Computed values

When orthorhombic LiNaTaNbSe6 in No. 38 (superlattice with 2/2 periodicity) is calculated with PBEsol, the CBM effective mass is 0.66 m_0.
When Sc4AuCuAgCd in R3m (1 + 1 superlattice) is calculated with SevenNet-0 (machine-learned potential), the arithmetic mean of the Voigt and Reuss shear moduli is 10.76 GPa, the polycrystalline Young's modulus (Hill) is 30.90 GPa, the highest zone-center phonon frequency of the computed cell is 175.7 cm⁻¹, the ν_VRH is 0.436, the longitudinal acoustic velocity (polycrystalline average) is 3.724 km s⁻¹ and the transverse wave speed cT in a polycrystalline solid is 1.252 km s⁻¹.
We ran PBEsol on MgAgAs-type YbPdSb and found that its ΔEf is -0.91 eV/atom.
We ran r2SCAN on monoclinic CsAuSeS in No. 10 (superlattice with 4/4 periodicity) and found that its theoretical energy gap is 1.15 eV.